Simulation summary

Calculations on substitutional Si at the C site near the interface between SiO2 and the polar faces of 4H-SiC (depth 3.0 Å in 4H-SiC from interface 2, C-face (000-1) 4H-SiC/SiO2, 4-fold Si-coordinated site) with HSE06 (remark: one site in one model; this method missed its lab check) yield a vertical level above valence band of 4H-SiC (charge +1 to 0) of 0.72 eV, a relaxation energy after the vertical transition (charge +1 to 0) of 0.39 eV, a vertical level above valence band of 4H-SiC (charge 0 to +1) of 0.03 eV, a relaxation energy after the vertical transition (charge 0 to +1) of 0.29 eV and a mass-weighted displacement ΔQ between the charge states (+1/0) of 0.9 amu^½ Å.